First-principles data

compound; symmetry; system; theory; remark; result
F-adsorbed monolayer MoS₂ at a coverage of 2.9 F nm⁻²; -; reaction 1/2 F2(g) → F(surface), surface area of 1.40 nm² per cell; RPBE//r2SCAN+rVV10; "not checked against measurements; a rebuilt layer, which a real surface needn't reach; its electronic state is in doubt"; "mean ΔE_rxn from zero up to this coverage -1.17 eV; avg. reaction energy, initial coverage 1.4 nm⁻², final coverage as stated -1.80 eV"
gas-phase ion-pair formation e⁻ + TiCl4(NCMe) → TiCl3(NCMe)⁺ + Cl⁻ + e⁻; -; NCMe: acetonitrile; ωB97M-V//ωB97X-D3(BJ); not checked against measurements; thermochemical reaction threshold ΔE(0 K) 6.59 eV
CF₃C(O)CHC(CF)O(ads) on Ru(0001); -; -; rev-vdW-DF2; -; "net charge of the adsorbed species by Bader analysis -1.55 e; change in work function due to adsorption of one adsorbate per 1.59 nm² 0.25 eV; highest harmonic wavenumber of the adsorbate 3024 cm^-1"
β-Si₃N₄; P6₃/m, hexagonal; antisite Si on the N sublattice complexed with a vacancy on the N sublattice, charge +1, spin 1/2, on the N site with 3 Si at a mean 1.73 Å and the N site with 3 Si at a mean 1.74 Å, about C1 symmetry, nucleus: Si with 3 N at 1.73 Å, with the most spin; DFT-HSE06; -; "atomic spin population (Voronoi partitioning) 0.288 electrons; s contribution to the site's PAW-sphere spin magnetisation 0.048 electrons; p-projected spin magnetization within the atom's PAW sphere 0.098 electrons; d-orbital spin population in the atom's PAW sphere 0.011 electrons"
gaseous TeCl(NHMe)⁺; -; doublet, cation of: chloro(methylamido)tellurium; ωB97X-D3(BJ); -; "Te–Cl interatomic distance 2.250 Å; Te–N interatomic distance 1.934 Å; Cl–Te–N valence angle 97 deg"
baddeleyite (ZrO₂); -; Os replacing Zr, total spin moment of 1 μB in the -1 charge state and 0 μB in the -2 charge state; HISS; "the host also self-traps holes; such values missed their lab check"; vertical photoluminescence energy for hole capture at charge -2 4.00 eV
wz-GaN with a cation-site Er concentration of 41.7%; -; unstressed, one Ga₂₈Er₂₀N₄₈ SQS, uniform polarity inversion across the flat-layer hexagonal state; DFT-PBEsol; "the same calculation in r2SCAN+rVV10 missed its lab check; real films switch at far lower fields"; "intrinsic switching field from the maximum slope of the energy path, forward 15.9 MV/cm; E_c (intrinsic, max. path slope, backward) 18.1 MV/cm"
gas-phase reaction Ir(dmp)3 → Ir(dmp)2 + dmp; -; dmp: 3-dimethylaminopropyl; ωB97M-V//PBE0-D3(BJ); not checked against measurements; "bond dissociation enthalpy at 298 K 290.9 kJ mol⁻¹; ΔG (298 K, 1 bar) 214 kJ mol⁻¹; ΔG (500 K, 1 bar) 163 kJ mol⁻¹; ΔG (700 K, 1 bar) 112 kJ mol⁻¹"